{"formula": "gallium arsenide (GaAs)", "case": "Mg(Ga)–Sn(Ga) pair, charge 0, atom: As with 2 Ga at 2.43 Å, 1 Mg at 2.55 Å and 1 Sn at 2.57 Å, 2.6 Å from the defect", "xc": "r2SCAN ΔSCF", "remark": "such values missed their lab check; one k-point can split like atoms by about 0.3 eV", "ΔBE(As 3d) vs. defect-free bulk [eV]": -0.13, "As 3d initial-state CLS vs. defect-free bulk [eV]": -0.17, "ΔEB(As 3d) due to final-state effects (vs. the pristine host) [eV]": 0.04}
{"formula": "Al2O3 on the As-terminated In0.5Ga0.5As(001) surface", "case": "As atom (bonded to 1 Ga at 2.45 Å, 1 Al at 2.58 Å and 1 In at 2.67 Å; 1.7 Å from the defect's centre; 0.8 Å into the In0.5Ga0.5As from the interface) at an As dangling bond (backed by one Al, one Ga and one In) with added F (charge -2; 0.1 Å into the In0.5Ga0.5As from the interface) in a stack", "xc": "HSE06 ΔSCF", "remark": "atoms' shifts narrowly missed their lab check; one small model of the interface; the alloy is an ordered stand-in; the passivant doesn't stay bonded at the defect; the defect has rebonded away from its first site", "ΔEB(As 3d) with respect to the mean EB inside the In0.5Ga0.5As without the defect [eV]": -0.84}
{"formula": "Al2O3 on As-terminated GaAs(001)", "case": "As atom (bonded to 1 As at 2.48 Å, 2 Ga at 2.49 to 2.52 Å and 1 Al at 2.77 Å; 0.0 Å from the defect's centre; 1.0 Å into the GaAs from the interface) at an As dangling bond (backed by two Ga and one Al) (charge +1; 1.0 Å into the GaAs from the interface) in a stack", "xc": "r2SCAN ΔSCF on HSE06 geometries", "remark": "atoms' shifts narrowly missed their lab check; one small model of the interface", "As 3d core-level shift relative to the same atom in the defect-free structure [eV]": 0.41}
{"formula": "CuAu-I ordered InGaAs2", "case": "Te(As)–Va(As) pair, In and Ga in alternate (001) planes (the real alloy is mostly random), charge 0, atom: As with 2 Ga at 2.43 to 2.47 Å and 2 In at 2.62 Å, 4.0 Å from the defect", "xc": "HSE06 ΔSCF on r2SCAN geometries", "remark": "such values missed their lab check; one k-point can split like atoms by about 0.3 eV", "ΔBE(As 3d) vs. defect-free bulk [eV]": -0.31}
{"formula": "rutile germania", "sg": "P4_2/mnm", "case": "As(Ge)–Si(Ge) pair, charge -1, atom: As with 6 O at 2.02 to 2.05 Å, part of the defect", "xc": "HSE06 ΔSCF on r2SCAN geometries", "remark": "such values missed their lab check", "As 3d XPS chemical shift vs. As on the Ge site (q = +1) [eV]": -2.77}